First-principles data

HfTiCrSi2 [Cmmm] by DFT (r2SCAN) (remark: doubtful: the cell and its end members may not have kept one structure) => E_mix (ref. Hf2CrSi2 and Ti2CrSi2, both P4/mbm) 10.43 meV/atom
Hf3TiCr2Si4 [Amm2] by SevenNet-0 (machine-learned potential) (remark: doubtful: the cell and its end members may not have kept one structure) => E_mix (ref. Hf2CrSi2 and Ti2CrSi2, both P4/mbm) 3.563 meV/atom